First-principles data

rhombohedral B<sub>2</sub>CTe (R3m, no. 160), Te-site As, 14.3% As substitution / rev-vdW-DF2 / lattice constant a 3.058 Å / lattice constant c 18.41 Å / mean distance from the doped site to its 3 nearest neighbours 2.034 Å / change in volume per atom -1.503 %
tetragonal SnCaF<sub>2</sub>I<sub>2</sub> (P4mm, no. 99), free-standing 2D crystal, 2-layer / rev-vdW-DF2 (remark: doubtful) / ionization potential 5.4 eV